DFT results

crystal  space group  system  theory  remark  result
BeCdHgTe3  Cm, monoclinic  neutral H in an interstitial position, pure-element reservoirs, 36-atom supercell  AM05  doubtful: it includes the strain energy of another functional's geometry  defect formation enthalpy ΔH_f 1.45 eV
rubidium trichlorostannate (RbSnCl3)  R-3, rhombohedral  neutral Rb-site vacancy, 30-atom host supercell  DFT-PBEsol  doubtful  total magnetic moment per cell 0.005 μ_B; largest atomic spin magnetic moment 0.120 μ_B
Sr2Mn2SnO8  C2/m  (110) surface, 15.5 Å film  DFT-r2SCAN  -  ionization potential (IP) 4.69 eV
Sr2Cu3O5  Cmmm  Ag substituting for Cu (site 1 of 2), 1 in 12  GAM  -  DOS near E_F (about ±0.4 eV) 0.280 states/eV per atom
Pt4Pd3Al  C2/m  Tl substituting for Al, 1 in 4  r2SCAN+SOC  -  DOS near E_F (about ±0.4 eV) 0.943 states/eV per atom
GeSb2Te4  R3m  Cd substituting for Sb (site 1 of 2), 1 in 8  vdW-DF-cx  doubtful: it includes the strain energy of another functional's geometry  substitutional energy -0.30 eV
RhNiAuIn  F-43m, cubic  neutral Au on the Ni site, 32-atom host supercell  DFT-PBEsol  -  DOS near E_F (about ±0.4 eV) 0.566 states/eV per atom
W2ReO9  Cmmm  neutral O vacancy (site 4 of 4), 24-atom cell, from the pure elements  DFT-r2SCAN  -  defect formation enthalpy ΔH_f 4.42 eV
lead metastannate (PbSnO3)  R-3, rhombohedral  (11-20) slab, 8.2 Å slab  HSE12s+SOC  doubtful: it includes the strain energy of another functional's geometry  γ_surf 0.74 J/m²
Mg3Cd5Se8  Pm, monoclinic  substitutional As on the Se site (site 6 of 6), 1 of 16 replaced  B1WC  -  computed electronic gap between occupied and empty levels 1.074 eV; total magnetic moment per cell 1 μ_B; largest atomic spin magnetic moment 0.288 μ_B
Mg2HgSe3  Cc  -  DFT-PBEsol  -  formation enthalpy -0.87 eV per atom
Ta5W4Mo(101)  P4/mmm, tetragonal  12.6 Å slab  EAM (force field)  -  γ_surf 2.66 J/m²